Computed values

crystal & space group & case & method & remark & result \\
\hline
TaW2MoSe8 & Cm & Te substituting for Se (site 8 of 8), 3.12% Te & r2SCAN+D3(BJ)-ATM & - & density of states within about 0.4 eV of the Fermi level 0.231 states/eV per atom \\
ordered CdS0.8Se0.2 & R-3m, rhombohedral & neutral Cd-site vacancy (V_Cd) (site 1 of 3), 30-atom supercell, elemental reference states & DFT (r2SCAN) & - & defect formation energy 3.13 eV \\
Pd12Ag3Cu & P4/mmm, tetragonal & neutral Pd-on-Ag antisite (Pd_Ag) (site 1 of 2), periodic cell with 32 atoms & r2SCAN+SOC & - & density of states within about 0.4 eV of the Fermi level 1.070 states/eV per atom \\
ZrCu2Ga & Fm-3m, cubic & (110)-oriented surface, 6.5 Å thick film & HISS & doubtful: it includes the strain energy of another functional's geometry & surface energy 1.80 J/m² \\
CaPd2GaGe & P4/nmm, tetragonal & (100)-oriented surface, 8.3 Å thick film & hybrid DFT (HSE06) & - & work function 3.79 eV \\
BiSbS2I2 & Pmn21, orthorhombic & - & DFT (LDA) & - & hole mass (harmonic mean over directions) 0.632 m_e \\
KLi2LuSb2 & P-3m1 & - & DFT (LDA) & doubtful: it includes the strain energy of another functional's geometry & energy of formation -0.74 eV per atom \\
NaCoNi2O6 & C2/m, monoclinic & neutral O-site vacancy (V_O) (site 2 of 2), periodic cell with 30 atoms & hybrid DFT (HSE06) & - & mean outward shift of the defect site's first shell of neighbours -0.001 Å; largest shift of a host atom 0.271 Å \\
Ba2Al7Ge & P-4m2, tetragonal & neutral Al-site vacancy (V_Al) (site 4 of 5), periodic cell with 40 atoms & DFT (r2SCAN) & - & mean outward shift of the defect site's first shell of neighbours -0.127 Å; largest shift of a host atom 0.218 Å \\
HfMnIrRh & F-43m & (110) surface, 8.9 Å film & HISS & doubtful: it includes the strain energy of another functional's geometry & surface energy 2.41 J/m² \\
YLuO3 & R-3, rhombohedral & (0001)-oriented surface, 14.9 Å thick film & DFT (r2SCAN) & - & surface energy 1.59 J/m² \\
LaCoC2 & Cc, monoclinic & - & DFT (r2SCAN) & - & shortest distance between two atoms 1.363 Å \\
LaRhAl5 & P4/mmm, tetragonal & Zn incorporated on the Al sublattice (Zn_Al) (3-fold site), site fraction 1/20 & r2SCAN+SOC & - & substitution energy 0.51 eV \\
Mn6FeCo5 & Immm & (001) surface, 5.9 Å film & hybrid DFT (HSE06) & - & net moment 2.93 μB per atom \\
CsCaBr3 & Cmcm, orthorhombic & (110)-oriented surface, 12.4 Å thick film & HISS & - & computed band gap 5.76 eV \\
Co2Pt & - & (001) film, about 11 Å thick, with Rh for the outermost Co & DFT-PBEsol & - & net moment 1.14 μB per atom \\